Computed values

HSE06 ΔSCF on r2SCAN+rVV10 geometries predicts that an Al atom (bonded to 3 O and Al of the surface) of the adsorbed product of the step O-H* + (O)2AlCl* → (O)3Al* + HCl (earlier: AlCl3 monomer binds at O-H and loses Cl as HCl, then the grafted group loses Cl as HCl to another O-H) on hydroxylated α-Al2O3(0001), with 15.3 bridging OH per nm² (coverage 0.73 per nm²) (remark: not checked against measurements; the product may have lower forms) has an Al 2p3/2 CLS relative to Al coordinated to 3 Cl in an isolated AlCl₃ molecule of -5.27 eV.